Computed values

| crystal | symmetry | theory | formation energy [eV/atom] |
|---|---|---|---|
| Ag2Se3 | R-3m | HSE06+D3(BJ) | 0.1 |
| Au2ZnGa3 | Pn-3m | r2SCAN | -0.2 |